Computed values

Task: estimate the DFT-r2SCAN result for Sc₅CoNi₄ (P4/mmm).
Answer: elastic tensor component C11 179 GPa, elastic tensor component C12 71.9 GPa, elastic tensor component C13 83.3 GPa, elastic tensor component C33 174 GPa, elastic tensor component C44 52.5 GPa and elastic tensor component C66 55.2 GPa

Q: What does DFT-r2SCAN give for Sc₆CuTe₂ (P6̄2m)?
A: The elastic tensor component C11 is 138 GPa, the elastic tensor component C12 is 56.2 GPa, the elastic tensor component C13 is 44.1 GPa, the elastic tensor component C33 is 123 GPa and the elastic tensor component C44 is 59.1 GPa.

Task: estimate the r2SCAN+U result for CrO(PO₄) (Pnma).
Answer: elastic tensor component C44 28.9 GPa, elastic tensor component C55 34.4 GPa and elastic tensor component C66 33.9 GPa

Task: estimate the DFT-r2SCAN result for Y₂Mn₂GeSiC (Cm).
Answer: elastic tensor component C46 3.9 GPa

Q: What does DFT-r2SCAN give for zinc tantalate (ZnTa₂O₆) (Imm2)?
A: The elastic tensor component C11 is 406 GPa, the elastic tensor component C12 is 48.9 GPa, the elastic tensor component C13 is 177 GPa, the elastic tensor component C22 is 418 GPa, the elastic tensor component C23 is 82.5 GPa and the elastic tensor component C33 is 296 GPa.

Task: estimate the DFT-r2SCAN result for Ba₅Ga₅Si (P6̄m2).
Answer: elastic tensor component C11 56.9 GPa, elastic tensor component C12 12.3 GPa, elastic tensor component C13 24.2 GPa, elastic tensor component C33 66.9 GPa and elastic tensor component C44 19.7 GPa

Task: estimate the r2SCAN+rVV10 result for LaSbAs₂ (Cm).
Answer: elastic tensor component C11 119 GPa, elastic tensor component C12 23.5 GPa, elastic tensor component C13 27.8 GPa, elastic tensor component C22 135 GPa, elastic tensor component C23 52.4 GPa and elastic tensor component C33 101 GPa

Q: What does DFT-r2SCAN give for CaInAlS4 (Cmcm)?
A: The elastic tensor component C11 is 95.6 GPa, the elastic tensor component C12 is 23.1 GPa, the elastic tensor component C13 is 23.9 GPa, the elastic tensor component C22 is 119 GPa, the elastic tensor component C23 is 44.3 GPa and the elastic tensor component C33 is 119 GPa.

Task: estimate the r2SCAN+rVV10 result for C₁₇H₂₁N (P1̄).
Answer: elastic tensor component C44 4.0 GPa, elastic tensor component C55 6.4 GPa, elastic tensor component C66 6.2 GPa, elastic tensor component C14 0.5 GPa, elastic tensor component C15 0.2 GPa and elastic tensor component C16 1.6 GPa

Q: What does DFT-r2SCAN give for LaYAg₂Sn₂ (P3m1)?
A: The elastic tensor component C11 is 140 GPa, the elastic tensor component C12 is 62.2 GPa, the elastic tensor component C13 is 42.0 GPa, the elastic tensor component C33 is 95.4 GPa, the elastic tensor component C44 is 48.2 GPa and the elastic tensor component C14 is 2.4 GPa.

Task: estimate the r2SCAN+rVV10 result for C₄H₅N₃I₂ (P1̄).
Answer: elastic tensor component C24 -0.1 GPa, elastic tensor component C25 0.6 GPa, elastic tensor component C26 7.1 GPa, elastic tensor component C34 -1.3 GPa, elastic tensor component C35 -0.8 GPa and elastic tensor component C36 0.5 GPa

Task: estimate the DFT-r2SCAN result for La₁₀Sn₄O₃ (I4/mmm).
Answer: elastic tensor component C11 127 GPa, elastic tensor component C12 39.9 GPa, elastic tensor component C13 44.1 GPa, elastic tensor component C33 108 GPa, elastic tensor component C44 25.7 GPa and elastic tensor component C66 34.2 GPa

Task: estimate the r2SCAN+U result for TmCrTeO₆ (P3̄1c).
Answer: elastic tensor component C11 322 GPa, elastic tensor component C12 136 GPa, elastic tensor component C13 114 GPa, elastic tensor component C33 210 GPa, elastic tensor component C44 99.0 GPa and elastic tensor component C15 21.6 GPa

Task: estimate the DFT-r2SCAN result for NbMoGe₄ (C2/m).
Answer: elastic tensor component C44 168 GPa, elastic tensor component C55 142 GPa, elastic tensor component C66 162 GPa, elastic tensor component C15 -10.1 GPa, elastic tensor component C25 -13.8 GPa and elastic tensor component C35 34.9 GPa

Q: What does r2SCAN+U give for FeV₅O₁₂ (P1)?
A: The elastic tensor component C11 is 115 GPa, the elastic tensor component C12 is 49.5 GPa, the elastic tensor component C13 is 47.6 GPa, the elastic tensor component C22 is 128 GPa, the elastic tensor component C23 is 33.8 GPa and the elastic tensor component C33 is 116 GPa.

Task: estimate the DFT-r2SCAN result for Li₈Nb₂O₉ (P1̄).
Answer: elastic tensor component C24 2.4 GPa, elastic tensor component C25 2.5 GPa, elastic tensor component C26 -1.0 GPa, elastic tensor component C34 -1.8 GPa, elastic tensor component C35 -1.3 GPa and elastic tensor component C36 -0.7 GPa

Task: estimate the DFT-r2SCAN result for AgZnF₆ (R3̄).
Answer: elastic tensor component C15 -1.1 GPa

Task: estimate the DFT-r2SCAN result for Sc₄TiPd₅ (P4/mmm).
Answer: elastic tensor component C11 157 GPa, elastic tensor component C12 112 GPa, elastic tensor component C13 110 GPa, elastic tensor component C33 159 GPa, elastic tensor component C44 44.0 GPa and elastic tensor component C66 45.1 GPa

Task: estimate the r2SCAN+rVV10 result for BaCuAgSb₂ (P4/nmm).
Answer: elastic tensor component C11 93.6 GPa, elastic tensor component C12 46.2 GPa, elastic tensor component C13 51.1 GPa, elastic tensor component C33 90.7 GPa, elastic tensor component C44 37.7 GPa and elastic tensor component C66 28.5 GPa

Task: estimate the r2SCAN+U result for Sr₂FeTeO₆ (P1̄).
Answer: elastic tensor component C44 58.7 GPa, elastic tensor component C55 30.2 GPa, elastic tensor component C66 21.6 GPa, elastic tensor component C14 5.1 GPa, elastic tensor component C15 1.6 GPa and elastic tensor component C16 -3.0 GPa

Task: estimate the DFT-r2SCAN result for Cu₂Ag₂AuZn₂ (C2/m).
Answer: elastic tensor component C44 60.3 GPa, elastic tensor component C55 27.5 GPa, elastic tensor component C66 60.8 GPa, elastic tensor component C15 -12.1 GPa, elastic tensor component C25 1.9 GPa and elastic tensor component C35 13.0 GPa

Q: What does DFT-r2SCAN give for Li4UO5 (I4/m)?
A: The elastic tensor component C11 is 150 GPa, the elastic tensor component C12 is 41.9 GPa, the elastic tensor component C13 is 54.1 GPa, the elastic tensor component C33 is 198 GPa, the elastic tensor component C44 is 63.6 GPa and the elastic tensor component C66 is 51.6 GPa.

Task: estimate the DFT-r2SCAN result for ScVP (Pnma).
Answer: elastic tensor component C11 268 GPa, elastic tensor component C12 95.9 GPa, elastic tensor component C13 65.4 GPa, elastic tensor component C22 212 GPa, elastic tensor component C23 75.1 GPa and elastic tensor component C33 286 GPa

Q: What does DFT-r2SCAN give for Y5Zr3N8 (R-3m)?
A: The elastic tensor component C11 is 397 GPa, the elastic tensor component C12 is 103 GPa, the elastic tensor component C13 is 110 GPa, the elastic tensor component C33 is 396 GPa, the elastic tensor component C44 is 154 GPa and the elastic tensor component C14 is -8.2 GPa.